Computed values

Task: estimate the RPBE//rev-vdW-DF2 result for the surface reaction CH3N(CH2)CH3_ads → CH3N(CH2)CH2_ads + H_ads on IrAl(110), Al/Ir termination.
Answer: activation barrier relative to the adsorbed reactant 0.67 eV

Task: estimate the optB88-vdW//rev-vdW-DF2 result for the reaction Ti(Cp)* + H* → Ti* + CpH* on Si-terminated TiSi(210) (axes b < c < a) (remark: this method puts whole depositions too far uphill).
Answer: reaction energy with each species adsorbed separately 2.19 eV

Q: What does HSE06-D3//r2SCAN+rVV10 give for (benzene)(1,3-cyclohexadiene)ruthenium adsorbed on Si(100)-(2×1), with one H on each dimer atom (coverage 0.85 per nm², intact) (remark: not checked against measurements)?
A: The binding energy to the surface (negative if bound) is -0.71 eV.

Q: What does DFT-r2SCAN give for an O atom (bonded to 2 In and 2 Zn; to 2 In and 1 Zn without the defect; 2.51 Å from the defect) at interstitial H (charge -1; as H on metal; nearest metals Zn at 1.7 Å, In at 2.0 Å, Zn at 2.1 Å, Ga at 2.7 Å and Ga at 3.4 Å) in a-InGaZnO4 (cooling rate 270 K/ps) (remark: not checked against measurements; a learned potential made the glass; usually not the lowest form at this charge; without the cell's charged background, about 0.2 eV higher per unit of positive charge; with the core hole its sign may differ)?
A: The initial-state O 1s core-level shift (CLS) from the mean O binding energy in the defect-free film is -0.41 eV and the ΔEB(O 1s, initial state) with respect to the same site in the defect-free cell is 0.01 eV.

Q: What does r2SCAN+rVV10 give for a supported Au_4 cluster on bare AlN(10-10) (lowest-lying isomer found, unreacted with the support) (remark: this method missed its lab check; a larger cell may hold a lower, longer shape)?
A: The energy gain per atom on clustering of isolated adatoms (positive if clustering is favorable) is 0.72 eV, the energy required to detach a single atom from the cluster onto the bare surface as an isolated adatom is 1.08 eV, the formation energy per metal atom (reference: bulk metal) is 0.66 eV, the energy released per atom on forming the adsorbed cluster from free gas-phase atoms (positive if exothermic) is 3.15 eV and the energy cost of dividing into two surface-bound clusters with 2 and 2 atoms is 0.45 eV.

Task: estimate the B2GP-PLYP-D3(BJ)//ωB97X-D3(BJ) result for the gas-phase dissociation OiPr → iPr + O (parent molecule: isopropoxyl radical) (remark: not checked against measurements).
Answer: dissociation energy at 0 K 3.79 eV

Task: estimate the r2SCAN molecular dynamics result for the recoil ejection of CuF from the surface of copper (111) (clean starting surface, added fluorine coverage 1.5 nm⁻²) (kick along the outward normal to the group CuF as a whole with ligands that it shared with its neighbours, which has 9 Cu-Cu and 2 F-Cu bonds to the surface and whose Cu lies 1.40 Å below the highest atom, 0.66 nm² cell at 0 K) (remark: not checked against measurements).
Answer: estimated outward kinetic energy of the ejected CuF after a recoil of 7.609 eV 2.60 eV

Task: estimate the ωB97M-V/SMD//B3LYP-D4 with 12 explicit outer waters result for [ReO4]⁻ in aqueous solution (singlet with a tetrahedral ligand arrangement).
Answer: average net IAO charge on all outer waters combined -0.21 e